Calculated properties

* wurtzite AlN in P63mc, Ge on Al's site next to interstitial H, charge 0, Cs symmetry, local vibrational mode: the 2nd highest of 3: r2SCAN meta-GGA mode kinetic energy fraction on the defect H 0.97, inclination to the c axis of the motion of the hydrogen atom in the defect 89 °
* 3C-SiC, point defect Au(Si), 3C polytype, charge 0, spin 3/2, about Td symmetry, nucleus: Si with 4 C at 1.88 to 1.89 Å, 6.18 Å from the atom with the most spin, mean of 12 alike: HSE06 hybrid DFT ∫(ρ↑ − ρ↓) dV over the atom's Voronoi cell 0.004 electrons, site-projected net spin of p character (PAW sphere) 0.002 electrons, d-orbital spin population in the atom's PAW sphere 0.001 electrons
* Al3Ir in P6_3/mmc, No. 194, free-standing [0001] NW (diameter 0.98 nm), periodic Al28Ir10 cell of 38 atoms, current parallel to the wire, at 300 K: r2SCAN meta-GGA (remark: not checked against measurements; partly reconstructed from the ideal cut; magnetic here, unlike the bulk, perhaps spuriously; another spin state competes) ballistic conductance Gb with EF shifted by -0.2 eV 3.68 G₀, ballistic conductance Gb with EF shifted by -0.1 eV 5.28 G₀, ballistic conductance Gb with EF shifted by +0.1 eV 4.18 G₀, ballistic conductance Gb with EF shifted by +0.2 eV 4.22 G₀
* Ru in P6_3/mmc, No. 194, pair of boron and nitrogen interstitials, supercell size: 96 sites: PBEsol on rescaled r2SCAN geometries (remark: not checked against measurements; may not be converged with the cell's size; may not be converged with the k-mesh) binding energy of the lowest-energy configuration found (positive = attractive) 0.024 eV
* amorphous In-Ga oxide (In:Ga = 3:1), O atom (bonded to 4 In at 2.12 to 2.25 Å), defect-free, quenched sample 8: r2SCAN with semicore states (remark: such values missed their lab check; a learned potential made the glass) C_Q(¹⁷O) 3.06 MHz
* gas-phase reaction AlMe2(NiPr2) → AlHMe2 + iPrN=CMe2: transition-state theory on ωB97M-V//PBE0-D3(BJ) (remark: not checked against measurements; the saddle lies below the separated products) log10 of the high-pressure-limit rate constant in s⁻¹ at 200 °C -1.4, log10 of the high-pressure-limit rate constant in s⁻¹ at 300 °C 1.3
* zinc-blende InP in F-43m, N on P's site next to a vacancy of In, charge -3, C3v symmetry, local vibrational mode: the 2nd highest of 2, in a phonon gap: r2SCAN meta-GGA (remark: less sure, as it changed much with one k-point) mode kinetic energy fraction on the defect N 0.51, fractional contribution to the mode's kinetic energy from the largest contributor of 3 indium atoms 2.11 Å from the defect's nitrogen 0.13, fraction of the mode's kinetic energy on an In atom 2.11 Å from the defect's N (2nd largest fraction among 3 such atoms) 0.13, fractional contribution to the mode's kinetic energy from the 3rd largest contributor of 3 indium atoms 2.11 Å from the defect's nitrogen 0.12, vibration angle of the defect's N atom from a ⟨111⟩ direction 0 °
* hydroxyl-covered hexagonal La2O3(0001) bearing 10.0 OH groups per square nanometer, surface O atom (bonded to H and 3 La; donating an H bond to O; 0.8 Å below the adsorbate-free surface's top heavy atom) beside reacted HCOOH (split into CHO2 (on La) and H (on O)), θ = 0.83 nm⁻²: r2SCAN ΔSCF on r2SCAN+rVV10 geometries (remark: its lab check passed, but had no case like this; one of several forms of this termination; the surface is metastable, as it has a lower form; the substrate's O line converged slowly; other products may be lower) initial-state component of the O 1s binding energy shift with respect to the substrate line 0.66 eV
* pristine Au(111), ordered monolayer of the amine C8H19N (R-NH2 → RNH2*, R = octyl), molecular coverage 3.92 nm⁻², 2 per periodic cell: optB88-vdW on rev-vdW-DF2 geometries (remark: not checked against measurements; noisy by about 0.05 eV; without the herringbone reconstruction) Φ_bare 5.51 eV
* one-layer AgBiP2Se6 sheet adopting the CuInP2S6 structure, paraelectric reference structure, lattice constants of the ferroelectric phase: HSE06 on r2SCAN+rVV10 geometries (remark: not checked against measurements) energy difference ΔE vs. the polar structure 5.43 meV per 10-atom cell
* amorphous In-Ga oxide (In:Ga = 1:2), O atom (neighbours Ga at 1.95 Å (which has 5 O), In at 2.14 Å (5 O), In at 2.23 Å (6 O)), defect-free, quenched sample 5, 1 eV broadening, energy scale calibrated to ZnO's measured peak: r2SCAN with a full core hole (remark: not checked against measurements; a learned potential made the glass) absolute height of the 1st of 3 peaks in the oxygen K-edge absorption spectrum 0.82 Mb, oxygen K-edge photoabsorption cross section at peak 2 of 3 0.86 Mb, O K-edge absorption cross section at the 3rd of 3 peaks 0.34 Mb
* InGaZnO4 quenched into the amorphous state at 3 K ps⁻¹, O atom (neighbours Ga at 1.83 Å (which has 4 O), Zn at 2.11 Å (5 O), In at 2.24 Å (6 O), In at 2.33 Å (6 O)), quenched structure 6, no defects: r2SCAN meta-GGA (remark: not checked against measurements; a learned potential made the glass) O 1s binding energy shift without final-state effects, relative to the O average in the defect-free film -0.06 eV
* amorphous Zr2Al2O7 network, one Ar atom, at one cell's bottleneck, in a ring of 4 Al, 1 Zr and 5 O atoms, centred 2.17 Å from the nearest atom of the undisturbed glass, closest contact Ar to O 2.39 Å: PBE0-D3(BJ) on r2SCAN+rVV10 geometries (remark: not checked against measurements; a learned potential made the glass; bonds of the glass change; a lower path may be missing) percolation barrier for permeation through the glass, measured from the free gas 5.09 eV, ETS − E_min for diffusion (TS: highest point of the easiest path through the glass, min: lowest-energy site) 4.02 eV
* HfZrO4 in Pc, No. 7, point defect Si(Hf), spin magnetic moments of 1 and 0 μB in charge states +1 and 0, respectively: HISS (remark: it has rearranged away from the named sites; the host also self-traps holes; such barriers missed their lab check, and real ones can be far lower) Eb,p (classical, CC diagram, q = 0 before capture) 0.00 eV, Eb (Marcus), hole capture, q = 0 0.00 eV
* a-InGaZnO (In:Ga:Zn = 4:1:1), In atom (bonded to 5 O; 3.72 Å from the defect) at an O vacancy holding one H (charge +1; as H on metal; the missing O was bonded to 3 In; nearest metals In at 2.1 Å, In at 2.2 Å, In at 2.2 Å, In at 3.0 Å and In at 3.5 Å): r2SCAN meta-GGA (remark: such values missed their lab check, which had only other elements; a learned potential made the glass) ¹¹⁵In quadrupolar coupling constant C_Q 290 MHz, EFG asymmetry parameter η 0.36
* reaction Rh(EtCp)(chd)* → Rh(cyclo[C(CHCH3)CHCHCHCH])(chd)* + H* on Rh(111) precovered with 7.6 CO per nm², 1.57 nm² cell, chd: 1,3-cyclohexadiene: rev-vdW-DF2 (remark: this method missed its lab check on clean surfaces' barriers; any barrier to entering the layer is left out) TS energy vs. gas-phase reactant -1.68 eV
* amorphous Ga-Zn oxide (Ga:Zn = 1:2), Ga atom (neighbours O at 1.84, 1.87 and 1.92 Å; H at 1.54 Å; nearest metal Ga at 3.06 Å; 1.54 Å from the defect) at an O vacancy holding two H (charge 0; as two H on metals; the missing O was bonded to 1 Ga and 3 Zn; nearest metals Zn at 2.0 Å, Ga at 2.2 Å, Zn at 2.3 Å, Zn at 2.3 Å and Ga at 3.3 Å): r2SCAN meta-GGA (remark: not checked against measurements; a learned potential made the glass; with the core hole its sign may differ) Ga 1s binding energy shift without final-state effects, relative to the Ga average in the defect-free film 0.07 eV, initial-state Ga 1s core-level shift (CLS) from the same atom's binding energy in the pristine structure -0.39 eV
* Ge(100)-(2×1), with one OH and one H on each dimer, and every OH on the same side of the row, after replacing 1.6 OH per nm² by Cl, 1.28 nm² cell: r2SCAN+rVV10 mean Bader charge of added Cl bonded to 1 Ge -0.56 e, r(Cl-Ge), average bond length for added Cl atoms bonded to 1 Ge 2.191 angstrom
* Si-Ge bond breaking by HF2⁻(aq) in SiGe modeled as a SiH2(GeH3)-GeH3 cluster, without additional explicit water molecules, etchant 1 mol L⁻¹, associative route: DLPNO-CCSD(T)/CBS//B3LYP-D4 plus ωB97M-V/SMD solvation (remark: this method missed its lab check; with so few waters the separated reactants lie too high, so the etchant seems too reactive) ΔG(separated reactants → reactant complex) at 25 °C 26.8 kJ/mol, ΔG of TS1 for Si-F bond formation at 25 °C with respect to the separate reactants 59.8 kJ/mol, G_rel of the 1st intermediate (adduct, T = 25 °C, referenced to separated reactants) 59.2 kJ/mol, Gibbs free energy of TS2 (Si–Ge bond cleavage) relative to the separated reactants at 25 °C 62.7 kJ/mol, Gibbs free energy change at 25 °C from the separated reactants to the second intermediate, with the bond broken and a new group bonded to the central atom 54.2 kJ/mol, relative Gibbs energy of the third transition state (hydrogen transfer, 25 °C, separated reactants = 0) 61.5 kJ/mol
* the gas-phase protolysis IrHF5 + H2 → IrH2F4 + HF: ωB97M-V//ωB97X-D3(BJ) (remark: this method missed its lab check on transition metals' reaction enthalpies; a species has a lower, rearranged form; strong spin-orbit coupling is left out) H(products) − H(reactants) at 298 K -169.1 kJ/mol, ΔG_rxn (100 °C, 1 bar) -178.8 kJ/mol, ΔG_rxn (200 °C, 1 bar) -181.6 kJ/mol, ΔG_rxn (300 °C, 1 bar) -184.2 kJ/mol, ΔG_rxn (400 °C, 1 bar) -186.9 kJ/mol
* ferroelectric orthorhombic HfO2, nearest-neighbor C(O)–Zr(Hf) pair, charge -1, spin 1/2, on the O site with 4 Hf at a mean 2.18 Å, about C1 symmetry, nucleus: Zr with 6 O at 2.05 to 2.29 Å and 1 C at 2.19 Å, part of the defect, 2.19 Å from the atom with the most spin: r2SCAN on HSE06 geometries (remark: this charge is never the stable one; the isotropic part is numerically unsure by about 3 MHz; the electron may be partly the host's own; the isotropic part lacks core polarization; in a test radical the isotropic part was over 25% off the all-electron value) ⁹¹Zr Fermi contact term A_iso -37.5 MHz
* amorphous ternary oxide containing indium and zinc in a mole ratio of 2 to 1, In atom (bonded to 5 O; 3.92 Å from the defect) at an O vacancy (charge +2; the missing O was bonded to 3 In; nearest metals In at 2.0 Å, In at 2.0 Å, In at 2.2 Å, In at 3.4 Å and In at 3.4 Å): LAK on r2SCAN geometries (remark: such values missed their lab check, which had only other elements; a learned potential made the glass) ¹¹⁵In quadrupolar coupling constant C_Q 207 MHz
* diamond cubic Si in Fd-3m, Pt on Si's site next to Se on Si's site, charge 0, spin 1, about C3v symmetry, nucleus: Si with 1 Pt at 2.32 Å and 3 Si at 2.34 to 2.36 Å, 2.32 Å from the atom with the most spin, mean of 3 alike: HSE06 hybrid DFT (remark: the ground state is unsure; sensitive to the k-mesh; rough, as it's sensitive to the k-mesh; the isotropic part lacks core polarization) smallest-magnitude principal value of the ²⁹Si hyperfine tensor -51.3 MHz, intermediate-magnitude principal value of the ²⁹Si hyperfine tensor -52.1 MHz, ²⁹Si A-tensor eigenvalue of greatest magnitude -81.3 MHz
* perovskite BaTiO3 with 1 Ca for Ti and 1 O vacancy in 8 formula units, lowest arrangement found, stress-free, space group P1, pseudocubic axes a ≤ b ≤ c, single domain at 0 K and fixed strain: GGA-PBEsol (remark: the same calculation in r2SCAN+rVV10 missed its lab check; functionals give different space groups; the cell is polar, so this may be a frozen ferroelectric's response) large-signal εr (E ∥ a, ±1 MV/cm) 114, induced polarization P_ind (1 MV/cm, E ∥ a, stiffer sense) 9.13 μC/cm², a-axis polarisation induced by a field of 1 MV/cm in the more polarisable sense 10.95 μC/cm²
* interstitial O near the interface of orthorhombic Hf0.5Zr0.5O2(100) on amorphous Al2O3, 4.7 Å into the orthorhombic Hf0.5Zr0.5O2 from interface 2, bonded to 1 Hf + 2 Zr at charge 0, bonded to 2 Hf + 2 Zr at charge -2: HSE06 hybrid DFT (remark: one site in one model; a metastable level; the defect moves or rebonds away from this site; its depth differs with its charge; this method missed its lab check) E(-1/-2) − EV, with EV of amorphous Al2O3 1.57 eV, energy from the -1/-2 transition level up to the amorphous Al2O3 CBM 3.87 eV
* PtSSe-on-GaS bilayer, AbbA CaB stacked, with the PtSSe layer ordered Se-Pt-S upward, registry given bottom first, anions in caps, strained to a shared lattice constant a: rev-vdW-DF2 with spin-orbit coupling (remark: not checked against measurements) valence-band maximum (VBM) aligned to the vacuum above the slab (at a fraction 0.27 of the Γ→M line) -6.414 eV, contribution of layer 1 from the bottom to the valence band maximum 4 %, contribution of layer 2 from the bottom to the valence band maximum 96 %, vacuum-aligned CBM at fractional position 0.76 along Γ→K (top-side vacuum reference) -5.072 eV, layer-projected weight of the conduction band minimum (CBM) on layer 1 from the bottom 2 %, layer-projected weight of the conduction band minimum (CBM) on layer 2 from the bottom 98 %
* HfSiO4 in I41/amd, F on O's site next to a vacancy of O, charge 0, spin 1/2, about Cs symmetry, nucleus: Hf with 7 O at 2.08 to 2.27 Å, 2.98 Å from the atom with the most spin: r2SCAN on HSE06 geometries (remark: hardly checked against measurements for such a metal; this charge is never the stable one; the orbital term is left out, and may be large; the isotropic part lacks core polarization) isotropic hyperfine coupling constant of ¹⁷⁷Hf 36.1 MHz, ¹⁷⁷Hf dipolar HFC A_dip (A∥ = A_iso + 2A_dip) 1.98 MHz
* overlayer of Al2O3 on (001)-oriented In0.5Ga0.5As terminated by arsenic atoms, As atom (bonded to 1 H at 1.51 Å, 1 As at 2.44 Å, 1 Ga at 2.50 Å and 1 In at 2.71 Å; bonded to the added H; 1.4 Å into the In0.5Ga0.5As from the interface) at a regular As-As bond with added 2 H (charge +2; 1.1 Å into the In0.5Ga0.5As from the interface) in a stack: HSE06 ΔSCF (remark: atoms' shifts narrowly missed their lab check; one small model of the interface; the alloy is an ordered stand-in; atoms move off their sites) As 3d BE shift vs. the same atom without the defect 1.45 eV
* vacant O site near the boundary between non-crystalline ZrO2 and non-crystalline SiO2, 4.7 Å from interface 2 in a-ZrO2, coordinated by 2 Zr: HISS (remark: one site in one model; the glass itself may hold the carrier; includes a wider rearrangement of the stack; not converged with the cell's size; an unsure charge correction; a lower structure may be missing; the same calculation in HSE06 missed its lab check) E(+2/0) − EV, with EV of amorphous ZrO2 5.01 eV
* Ta(CH3O)4* + CH3O* formation from Ta(CH3O)5* on the (10-11) plane of ε-TaN with a terminating N layer: RPBE//rev-vdW-DF2 (remark: this method puts whole depositions too far uphill) reaction energy E_rxn, non-interacting separate adsorbates -1.18 eV
* gas-phase ion-pair formation e⁻ + YPhCl2 → YPhCl⁺ + Cl⁻ + e⁻: r2SCAN-D4//ωB97X-D3(BJ) (remark: not checked against measurements) thermochemical threshold at 0 K 7.52 eV
* W(110)/monoclinic HfO2(010)/W(110) with an excess of 5.6 O atoms nm⁻², O atom (bonded to 1 W at 1.99 Å and 2 Hf at 2.09 to 2.14 Å; 2.2 Å from the defect's centre; 2.1 Å into the monoclinic HfO2(010) from the electrode's outer plane) at an O vacancy (1.8 Å into the monoclinic HfO2(010) from the electrode's outer plane) in a stack: r2SCAN ΔSCF (remark: atoms' shifts narrowly missed their lab check; one small model of the interface) O 1s BE shift vs. the same atom without the defect -0.56 eV